First-principles data

Q: What does r²SCAN give for Co2Rh4Be2Al3 intermetallic [I4/mmm, #139]?
A: The heat of formation is -0.78 eV per atom.

Task: estimate the r²SCAN result for indium hafnium oxide (In2HfO5) [P-1, #2].
Answer: heat of formation -2.50 eV per atom

Task: estimate the r2SCAN+U result for CoSrO2F [P-1, #2] (spin polarisation off).
Answer: heat of formation -2.50 eV per atom

Q: What does r²SCAN give for LaZrO2 [P1]?
A: The heat of formation is -2.96 eV per atom.